With r2SCAN meta-GGA, we obtain for Zr4AsN2S [P-6m2, #187] a volume of 15.4 Å³/atom.

Calculations on WTiMo2S8 [P3m1] with HSEsol+SOC yield a density of electronic states g(E) within roughly 0.4 eV on either side of the Fermi level of 0.097 states/eV per atom.

With r2SCAN meta-GGA, we obtain for a (110)-oriented Zr2Co3Si4 surface [Cmce, #64] (slab thickness = 9.6 Å) a mean distance to the closest neighbouring atom of 2.363 Å, a vertical distance between the film's topmost and bottommost nuclei of 8.894 Å and a minimum interatomic distance of 2.232 Å.

Calculations on GeO2 [Pna21] with DFT (PBEsol) yield a ΔH_f of -1.65 eV atom⁻¹. In experiments on GeO2 (amorphous), the formation enthalpy is -540 kJ/mol.

With HSE06 hybrid DFT, we obtain for neutral antisite Zn on the Sc sublattice (Zn_Sc) in ScZn2 [P6/mmm, #191] (scandium-rich, 36 atoms/cell) (remark: doubtful: it includes the strain energy of another functional's geometry) an energy of formation of 1.87 eV.

With HSE06 hybrid DFT, we obtain for the (110) surface of Fe2IrAl3 [P4/mmm] (4.1 Å film) a net magnetic moment μ of 1.00 μ_B/atom.

Calculations on neutral antisite Fe on the Cl sublattice (Fe_Cl) (1-fold site) in FeCl4 [Cmmm, #65] (30-atom supercell) with r²SCAN+rVV10 yield an average outward movement of the atoms coordinating the defect site of 0.511 Å and a maximum host-atom displacement of 1.410 Å.

Calculations on a (100)-oriented AuAg5Zn6 surface [C2/m, #12] (slab thickness = 6.8 Å) with SG4 (remark: doubtful: the k-mesh, or the interpolation on it, may be too coarse) yield a workfunction of 4.53 eV.

With PET-OMAD-S (machine-learned potential), we obtain for BaCa4Zn [P4/mmm, #123] a second-order elastic constant C44 of 13.32 GPa, a polycrystalline Poisson's ratio ν (Hill average) of 0.245, a speed of sound (longitudinal, polycrystalline) of 3.480 km/s, a speed of sound (shear waves, polycrystal) of 2.023 km/s and a θ_D from elastic constants of 200.5 K.

Calculations on YClBr2 [C2/m, #12] with HISS yield a computed lowest direct band-gap energy E_dir of 5.670 eV.

With r2SCAN meta-GGA, we obtain for Mg4Pd5Bi4 [R3m] a density of electronic states g(E) within roughly 0.4 eV on either side of the Fermi level of 0.341 states/eV per atom.

Calculations on a (100)-oriented Mg4LaIr2 surface [P42/mnm, #136] (slab thickness = 8.4 Å) with vdW-DF-C09 yield a density of electronic states g(E) within roughly 0.2 eV on either side of the Fermi level of 0.334 states/eV per atom.

Calculations on a (11-20)-oriented Pt2SnBi surface [P-6m2, #187] (slab thickness = 4.2 Å) with HSE12s (remark: doubtful) yield a density of electronic states g(E) within roughly 0.2 eV on either side of the Fermi level of 0.264 states/eV per atom.

With r2SCAN meta-GGA, we obtain for a neutral Re interstitial in Re2SeTe3 [P-1] (36-atom cell, from the pure elements) (remark: doubtful: it includes the strain energy of another functional's geometry) an energy of formation of 4.45 eV.

Calculations on the (100) surface of RbZnInAs2 [C2/m] (13.5 Å film) with HISS yield a computed lowest direct band-gap energy E_dir of 1.157 eV.

With HSE06 hybrid DFT, we obtain for a neutral Pd vacancy (site 2 of 3) in Ba2LaPd4Sn3 [P-4m2] (30-atom cell, from the pure elements) (remark: doubtful: it includes the strain energy of another functional's geometry) an energy of formation of 1.64 eV.